compound  symmetry  system  functional  remark  result
ordered Si0.5Ge0.5  F-43m  recoil event initiated on the silicon sublattice, PKA bonded to 4 Ge, 144-atom supercell, 0 K, recoil along [1 1 0.17], 28° from the direction to a bonded neighbor, impact parameter 0.5 Å relative to the Si atom 3.9 Å ahead  r²SCAN molecular dynamics  not checked against measurements; may depend on the cell's size, as an interstitial ended nearer an image of its vacancy  E_stored (relaxed defects, E_PKA = 39.1 eV) 6.90 eV
Si3N4  -  recoil event initiated on the silicon sublattice, β-Si3N4 structure, PKA coordinated by 4 N, 182-atom supercell, 0 K, recoil direction ~3° from [10-10] and 51° from the direction to a bonded neighbor, impact parameter 1.1 Å with the Si atom 2.8 Å ahead, single trajectory at a PKA energy of 35.7 eV  PBEsol on r²SCAN geometries  not checked against measurements  stored energy E_stored of the displacement damage after structural relaxation 12.99 eV